Computed values

When the band of the Ge-O stretch of O bonded to Ge and Mo (one mode per cell) at the reacting site after the step MoO2Cl2 → MoO2Cl* + Cl* on bare Ge(100), with buckled dimers (p(2×2)) (1.3 nm² cell) is calculated with DFT (PBEsol) (remark: not checked against measurements; the product may have lower forms), the integrated IR absorption intensity per cell, polarised along the surface normal is 4.9 km/mol.
We ran ωB97X-D3(BJ) on the gas-phase reaction B(CH3)3 + CH3OH → B(CH3)2(OCH3) + CH4 and found that its molar reaction entropy ΔrS at T = 298 K and p = 1 bar is -26.2 J/(mol K) and its zero-point energy correction to the reaction enthalpy is 2.3 kJ mol⁻¹.